- CdRb2S4Ti (Pmmn, no. 59): r2SCAN+rVV10 electron effective mass along b 0.68 m0, m_e*[100] 1.2 m0, effective electron mass in the c direction 13 m0
- MoO4Zr (I41/amd, no. 141): r2SCAN+U 4d orbital population per Zr atom (occupied states) 1.6, centre of gravity of the occupied Zr 4d states with respect to the top of the valence band -4.33 eV, 4d orbital population per Mo atom (occupied states) 3.7, centre of gravity of the occupied Mo 4d states with respect to the top of the valence band -3.29 eV, 2p orbital population per O atom (occupied states) 4.9, centre of gravity of the occupied O 2p states with respect to the top of the valence band -3.40 eV
- AcPaMo2O8 (I-4): r2SCAN+U cell volume per atom 13.4 Å³ per atom
- AlSnAsO6 (P-31c): r2SCAN shifted to the HSE06 gap n(E ⊥ c) at 589 nm 1.95, refractive index n_c at 589 nm 1.92
- BaCuSb3 (Cmcm, no. 63): r2SCAN+rVV10 5p orbital population per Ba atom (occupied states) 6.0, E_F-referenced center of mass of the occupied Ba 5p partial DOS -14.10 eV, 3d orbital population per Cu atom (occupied states) 9.8, E_F-referenced center of mass of the occupied Cu 3d partial DOS -3.33 eV, 5s orbital population per Sb atom (occupied states) 1.8, E_F-referenced center of mass of the occupied Sb 5s partial DOS -9.33 eV
- Ga4GeMg5 (P4/mmm, no. 123): r2SCAN (remark: metallic, and in good metals electrons carry most of the heat) Pugh's ratio B/G 2.29, longitudinal elastic wave velocity (v_l) 4.54 km/s, transverse sound velocity 2.39 km/s, mean sound speed 2.67 km/s, Debye characteristic temperature 300 K, minimum phonon thermal conductivity 0.74 W m-1 K-1
- BrSb3Sr5 (P63/mcm, no. 193): r2SCAN+rVV10 Br quadrupolar coupling constant C_Q (absolute value) 13.1 MHz, highest Br NQR frequency 6.53 MHz
- C12H8Cu3N14O6 (P-1, no. 2): HSE06 magnitude of the largest Cu magnetic moment within atomic spheres 0.70 Bohr magnetons
- MgSn (Amm2, no. 38): r2SCAN interband part of Im ε(ω) at a photon energy of 0.5 eV 121, interband part of Im ε(ω) at a photon energy of 0.75 eV 73, interband part of Im ε(ω) at a photon energy of 1 eV 46, interband part of Im ε(ω) at a photon energy of 1.25 eV 39, interband part of Im ε(ω) at a photon energy of 1.5 eV 33, interband part of Im ε(ω) at a photon energy of 2 eV 15
- C16H11N2OP (P-1, no. 2): r2SCAN+rVV10 hole eff. mass (2° from [1−10]) 2.4 m0, hole eff. mass (17° from [110]) 27 m0
- ordered In0.25Ga0.625Al0.125 (P-1, no. 2): r2SCAN electric field gradient (EFG) V_zz at indium nuclei -9.00 ×10²¹ V/m², asymmetry parameter of the electric field gradient at In 0.09, In quadrupolar coupling constant C_Q (absolute value) 168 MHz, highest In NQR frequency 28.0 MHz, electric field gradient (EFG) V_zz at aluminum nuclei -2.39 ×10²¹ V/m², asymmetry parameter of the electric field gradient at Al 0.13
- C4H8CoO7 (P-1, no. 2): r2SCAN+U+rVV10 2p orbital population per O atom (occupied states) 4.9, centre of gravity of the occupied O 2p states with respect to the top of the valence band -4.05 eV